BeCuGaSe3 (Cc) was studied in MACE-MPA-0+D3(BJ) (machine-learned potential), where its formation enthalpy equals -0.6 eV atom⁻¹.